1. PbInI2Br (space group Cm, monoclinic): r2SCAN mean distance from Pb to its nearest neighbour 2.979 Å